Simulation summary

Task: estimate the GGA-PBEsol result for nickel.
Answer: B0 228 GPa
In the lab, Ni (Fm-3m) shows a bulk modulus of 177.3 GPa (soft).

Q: What does GGA-PBEsol give for Co3PdGe4 (Pm)?
A: The volume per atom is 13.5 A^3/atom.

Task: estimate the PBE+D3 result for ordered In0.75Al0.25N (Pm) (+0.75% biaxial strain in the (100) plane).
Answer: calculated E_gap 0.50 eV

Task: estimate the GFN1-xTB (tight binding) result for Al3P2As (P3m1) (-3.6% biaxial strain in the (0001) plane, other dimensions held).
Answer: energy relative to the unstrained structure 32.90 meV atom⁻¹ and direction-averaged in-plane stress σip (positive for tension) -7.457 GPa

Task: estimate the GGA-PBE result for W3VS8 (P-6m2) (remark: doubtful: it includes the strain energy of another functional's geometry).
Answer: E_f -0.87 eV/atom

Task: estimate the r²SCAN result for In2GaAl2P5 (indium gallium aluminum phosphide) (R3m).
Answer: a 3.988 Å, c-axis lattice parameter 48.97 Å, crystal density 3.753 g/cm³, nearest-neighbor distance averaged over all atoms 2.398 Å, minimum distance from Al to its nearest neighbors 2.356 Å and longest Al bond length in the first coordination shell 2.415 Å

Q: What does GGA-PBE give for Ti2ReMoS8 (titanium rhenium molybdenum sulfide) (P3m1) (remark: doubtful: it includes the strain energy of another functional's geometry)?
A: The E_f is -0.88 eV/atom.

Task: estimate the LDA (VWN) result for Co4AlSi (cobalt aluminum silicide) (P-6m2).
Answer: calculated E_gap 0.00 eV

Q: What does GGA-PBE give for GdGa3O6 (gadolinium gallium oxide) (Cm) (+3.6% biaxial strain in the (001) plane)?
A: The volume per atom is 13.3 A^3/atom.

Q: What does GGA-PBE give for Pb2SnSSe2 (Immm) (-0.75% uniaxial strain along [100])?
A: The volume per atom is 28.6 A^3/atom.

Q: What does GGA-PBE give for a 2D form of BiInSe3 (bismuth indium selenide)?
A: The IP is 5.77 eV.

Task: estimate the GGA-PBEsol result for elemental silicon (Pm-3m) (+2% biaxial strain in the (111) plane, other dimensions held).
Answer: electronic DOS in a window of about ±0.2 eV centered on the Fermi energy 0.448 states/eV per atom, average electron speed at the Fermi level 12.90 10⁵ m/s, energy relative to the unstrained structure 9.214 meV atom⁻¹ and direction-averaged in-plane stress σip (positive for tension) 4.429 GPa

Q: What does GGA-PBEsol give for ordered Mg0.75Zn0.25O (Pm-3m)?
A: The average electron effective mass is 0.27 m0.

Task: estimate the GGA-PBE result for LiIn3 intermetallic (Pm-3m).
Answer: polycrystalline P-wave velocity 2.766 km/s, aggregate shear-wave velocity VS 1.293 km/s and Debye temperature (elastic) 150.1 K

Q: What does GFN1-xTB (tight binding) give for ordered In0.25Ga0.75N (Cm) (+1% biaxial strain in the (100) plane)?
A: The volume per atom is 14.1 A^3/atom.

Q: What does PW91 give for Cs2CdSnBr5Cl (Amm2) (at 4 GPa)?
A: The calculated E_gap is 0.27 eV.

Task: estimate the PET-OMat-S (machine-learned potential) result for AlB2P3 (Amm2) (remark: doubtful: it includes the strain energy of another functional's geometry).
Answer: E_f 0.30 eV/atom

Q: What does GGA-PBE give for TaNbO5 (tantalum niobium oxide) (Pm) (+1.5% uniaxial strain along [001])?
A: The a is 3.859 Å, the unit-cell parameter b is 3.879 Å, the c-axis lattice parameter is 6.945 Å, the crystal density is 5.941 g/cm³, the nearest-neighbor distance averaged over all atoms is 1.932 Å and the minimum distance from O to its nearest neighbors is 1.878 Å.

Task: estimate the GGA-PBE result for BiRuO3 (R3c).
Answer: electronic DOS in a window of about ±0.2 eV centered on the Fermi energy 0.695 states/eV per atom

Task: estimate the optB88-vdW result for CdGe2ZnSe4 (P4mm) (at 3 GPa).
Answer: volume per atom 23.2 A^3/atom

Task: estimate the PBE0@PBE result for InGa3TeSe3 (P3m1) (-2.4% biaxial strain in the (0001) plane).
Answer: calculated E_gap 2.17 eV

Q: What does DFT-LDA give for WSeTe (P-6m2) (remark: doubtful)?
A: The average electron effective mass is 0.40 m0.

Task: estimate the GGA-PBEsol result for Sr2HfSnO6 (strontium hafnium tin oxide) (P4/mmm) (on the lattice of Sr2TiSnO6).
Answer: calculated minimum direct band gap 4.620 eV

Q: What does GGA-PBE give for aluminium orthovanadate (Cmmm)?
A: The Debye temperature (elastic) is 823.2 K.